Measurements on Tl (P63/mmc) find a band gap of 0 eV (a metal, no gap). r2SCAN+rVV10 predicts that Tl (space group Im-3m) has a calculated E_gap of 0.00 eV.

DFT-LDA gives Hf4CN3 (space group I4/mmm) a calculated E_gap of 0.00 eV.

DFT (PBE) gives Ba₂O₆SnTi (space group Fm3̄m) (in the unit cell of Ba₂ZrSnO₆) a calculated E_gap of 2.04 eV.

DFT (PBEsol) predicts that C₂GeSi₂Sn (space group Imm2) ((010) in-plane biaxial strain of -0.75%) has a calculated E_gap of 0.00 eV.